First-principles data

AuZr4S8 [F-43m] was studied in r2SCAN meta-GGA, where its reflectance (450 nm) equals 32 %, its reflectance (550 nm) equals 39 %, its reflectance (633 nm) equals 33 % and its reflectance (650 nm) equals 32 %.
Within r2SCAN meta-GGA, YCuP [P-6m2] is found to have a reflectance (450 nm) of 44 %, a reflectance (550 nm) of 51 %, a reflectance (633 nm) of 48 % and a reflectance (650 nm) of 47 %.
Within r2SCAN+rVV10, KPd2Bi2 [C2/m] is found to have a reflectance (450 nm) of 44 %, a reflectance (550 nm) of 49 %, a reflectance (633 nm) of 48 % and a reflectance (650 nm) of 48 %.
Within r2SCAN meta-GGA, TiCo2Pt [P4/mmm] is found to have a reflectance (450 nm) of 62 %, a reflectance (550 nm) of 67 %, a reflectance (633 nm) of 66 % and a reflectance (650 nm) of 65 %.
IrAlSi [Amm2] was studied in r2SCAN meta-GGA, where its reflectance (450 nm) equals 42 %, its reflectance (550 nm) equals 44 %, its reflectance (633 nm) equals 44 % and its reflectance (650 nm) equals 44 %.
Within r2SCAN meta-GGA, Mg2Pd3In3 [P63/mcm] is found to have a reflectance (450 nm) of 65 %, a reflectance (550 nm) of 69 %, a reflectance (633 nm) of 73 % and a reflectance (650 nm) of 73 %.
Within r2SCAN meta-GGA, BaCuIn6 [P4/mmm] is found to have a reflectance (450 nm) of 65 %, a reflectance (550 nm) of 62 %, a reflectance (633 nm) of 63 % and a reflectance (650 nm) of 62 %.
Ti3Mn2Ga [P4/mmm] was studied in r2SCAN meta-GGA, where its reflectance (450 nm) equals 60 %, its reflectance (550 nm) equals 60 %, its reflectance (633 nm) equals 57 % and its reflectance (650 nm) equals 56 %.
Within r2SCAN meta-GGA, Ca3Ga2Ge3 [Cmcm] is found to have a reflectance (450 nm) of 47 %, a reflectance (550 nm) of 46 %, a reflectance (633 nm) of 43 % and a reflectance (650 nm) of 43 %.
ScPtZn [Cmcm] was studied in r2SCAN meta-GGA, where its reflectance (450 nm) equals 36 %, its reflectance (550 nm) equals 47 %, its reflectance (633 nm) equals 54 % and its reflectance (650 nm) equals 55 %.
Within r2SCAN meta-GGA, Ag4In3Sn [Pmm2] is found to have a reflectance (450 nm) of 79 %, a reflectance (550 nm) of 80 %, a reflectance (633 nm) of 79 % and a reflectance (650 nm) of 78 %.
Within r2SCAN meta-GGA, SrIn2Al2 [I4/mmm] is found to have a reflectance (450 nm) of 63 %, a reflectance (550 nm) of 60 %, a reflectance (633 nm) of 60 % and a reflectance (650 nm) of 61 %.